Formula	Method	Remark	Length of the breaking O-H bond in the transition state [angstrom]	d(H–F) at the transition state for the incipient bond [angstrom]	Magnitude of the TS imaginary frequency with the slab atoms held fixed [cm-1]	net adsorbate charge at the transition state from Bader analysis [e]	Zero-point energy correction to the forward activation energy [eV]
H2O + F → HF + OH reaction with all species adsorbed on Pt(111)	rev-vdW-DF2	the saddle is mainly another motion than the bond's breaking	1.47	1.00	84	-0.45	-0.02